DFT results

| formula | space group | case | functional | remark | ΔE_sub [eV] |
|---|---|---|---|---|---|
| trigonal InGaPSb | P3m1, No. 156 | arsenic incorporated on the phosphorus sublattice (As_{P}) (next to 1 Ga and 3 In), 1 out of 8 | PBE+D3 | doubtful: it includes the strain energy of another functional's geometry | -0.02 |
| trigonal In2AlP2As | P3m1, No. 156 | germanium incorporated on the phosphorus sublattice (Ge_{P}) (next to 3 Al and 1 In), 1 out of 8 | GGA-PBE | doubtful | 1.50 |
| monoclinic ordered In0.375Al0.625Sb | Pm, No. 6 | tellurium incorporated on the antimony sublattice (Te_{Sb}) (site 4 of 8), 1 out of 16 | GGA-PBE | doubtful: it includes the strain energy of another functional's geometry | 0.27 |
| orthorhombic Ta2NbSi6 | C222, No. 21 | vanadium incorporated on the niobium sublattice, 1 out of 4 | PET-OMat-S (machine-learned potential) | - | 0.36 |